{"compound": "monoclinic Ga2O3", "system": "substitutional antimony on the gallium site (Sb_Ga), Ga_oct site, charge state +2, n_def = 1 × 10²⁰ cm⁻³, scattering by free carriers not included", "method": "PBEsol (partly with r2SCAN force constants) + T-matrix and Boltzmann transport", "remark": "the same calculation in r2SCAN missed its lab check on dopants that give free carriers; the defect's scattering is probably a little low; the longest shear waves are probably too slow", "mean defect scattering rate of 1 THz phonons [ns⁻¹]": 0.19}